tetragonal silver cadmium zirconium sulfide Ag$_{2}$CdZrS$_{4}$ [I-42m] by DFT-r2SCAN → lowest optical phonon at the zone centre (negative if imaginary) 36.86 cm⁻¹